SrAs (space group Immm), (100) surface, 9.1 Å film by HISS → calculated band gap E_g 0.82 eV
LaMg8Sb6 (space group R-3, #148), (11-20) surface, 8.1 Å thick film by SCAN+rVV10 → calculated band gap E_g 0.00 eV
Bi3PS3 (space group P21/m), (010) surface, 4.1 Å film by PBEsol+D3(BJ) → calculated band gap E_g 0.97 eV
GaAuTe3 (space group P-1, #2), (010) surface, 12.8 Å thick film by DFT-HSE06 → calculated band gap E_g 0.37 eV